{"compound": "ScCuSe2", "space_group": "C2/m, no. 12", "method": "HSE12s", "calculated smallest direct gap [eV]": 1.813}
{"compound": "TaAl", "space_group": "I41/amd", "system": "(101) surface, 10.7 Å film", "method": "optB88-vdW", "work function [eV]": 4.4}